{"formula": "ordered CsIrPtGe0.5Si0.5As", "sg": "C2, No. 5", "xc": "DFT-PBEsol", "bulk modulus B0 [GPa]": 54}
{"formula": "Ir4GeAs3", "sg": "Pm, No. 6", "xc": "DFT-r2SCAN", "formation energy per atom [eV atom⁻¹]": -0.28}
{"formula": "(010)-oriented double perovskite LiLa2TaO6 surface", "xc": "DFT-r2SCAN", "γ_surf [J m-2]": 1.02}
{"formula": "beta′-arsenic telluride", "sg": "P2_1/m, No. 11", "xc": "r2SCAN+rVV10", "formation energy per atom [eV atom⁻¹]": 0.01, "expt.": "As2Te3 (monoclinic, C2/m): formation enthalpy -37.7 kJ/mol, or -0.0781 eV/atom (298.15 K)"}
{"formula": "Zr3O", "sg": "P6_222, No. 180", "xc": "revTPSS", "magnetic moment [μ_B/atom]": 0.00}
{"formula": "Ga28As6P21N", "sg": "R3, No. 146", "xc": "r2SCANh", "calculated band gap [eV]": 1.92}
{"formula": "La2ThScNi4", "sg": "P2_1/m, No. 11", "xc": "DFT-r2SCAN", "equilibrium crystal shape (ECS) elongation": 1.09, "particle flatness (Wulff model)": 1.77, "fractional area of the dominant set of symmetry-equivalent faces on the Wulff polyhedron [%]": 46, "surface energy weighted by Wulff facet area fractions [J m-2]": 0.86, "ΔEf (5 nm particle) [eV atom⁻¹]": -0.179, "ECS sphericity": 0.85}
{"formula": "BaZrBi", "sg": "I4/mmm, No. 139", "xc": "r2SCAN+rVV10", "mean atomic volume [Å3/atom]": 33.6}
{"formula": "Li4Sr3Ge2N6", "sg": "Cm, No. 8", "xc": "DFT-r2SCAN", "mass density [g/cc]": 4.35, "energy relative to competing phases [meV per atom]": 34, "cohesion energy [eV atom⁻¹]": 3.91}
{"formula": "(10-1)-oriented Ac2MgHfTe6 surface", "sg": "P2_1/c, No. 14", "xc": "r2SCAN+rVV10", "γ_surf [J m-2]": 0.58}
{"formula": "Na23Nb8O32", "sg": "Cm, No. 8", "xc": "DFT-r2SCAN", "remark": "the magnetic order is undecided", "magnetic moment [μ_B/atom]": 0.02}
{"formula": "CsRh4GeSiAs", "sg": "Pmmm", "xc": "DFT-PBEsol", "formation energy per atom [eV atom⁻¹]": -0.59}